ωB97X-D3(BJ) predicts that gaseous AsOBr2⁺ (singlet, rearranged, cation of: dibromooxoarsenic) has an As–O distance of 1.698 Å and a d_min(As–Br) of 2.208 Å.
ωB97X-D3(BJ) predicts that gaseous As(OH)2⁻ (singlet, anion of: dihydroxoarsenic) has a central atom–ligand distance d(As–O) of 1.874 Å and an oxygen–arsenic–oxygen angle of 98 degrees.
ωB97X-D3(BJ) gives gaseous AsOCl (name: chlorooxoarsenic) an As–O distance of 1.598 Å, an As–Cl distance of 2.180 Å and a θ_Cl-As-O of 106 degrees.
ωB97X-D3(BJ) gives gaseous AsO2I (name: iododioxoarsenic) a central atom–ligand distance d(As–O) of 1.600 Å, an As–I distance of 2.452 Å, a θ_I-As-O of 114 degrees and an oxygen–arsenic–oxygen angle of 133 degrees.